First-principles data

PBEsol (partly with r²SCAN force constants) + T-matrix and Boltzmann transport predicts that cadmium at the silicon position (CdSi) in 4H-carborundum [P6₃mc] (polytype 4H, Si h-site, defect charge +1, spin 2S = 3, no carrier-phonon scattering, N_def = 1×10²⁰ cm⁻³, orientational average) (remark: the same calculation in r2SCAN missed its lab check on dopants that give free carriers; the defect's scattering is probably a little low; leaves out scattering by the defect's spin or reorientation; from a small supercell, whose images affect the defect strongly; sensitive to a small gap between the defect's levels) has a lattice thermal conductivity at 200 K of 212 W/(m K), a lattice thermal conductivity at 400 K of 114 W/(m K) and a lattice thermal conductivity at 600 K of 81.7 W/(m K).